{"formula": "cubic Cd₄TeS₃", "sg": "P4̄3m", "xc": "r2SCAN+rVV10", "ΔEf [eV/atom]": -0.69}
{"formula": "tetragonal CaCs₂Cl₄", "sg": "I4/mmm", "xc": "evGW0 from r2SCAN", "minimum vertical QP gap in eigenvalue-only self-consistent GW with fixed W (evGW0) [eV]": 8.71}